Crystal	Space group	Functional	Unit cell dimension a [Å]	Unit cell dimension c [Å]
SrIr2Zn	R-3m, rhombohedral	r²SCAN	4.415	16.20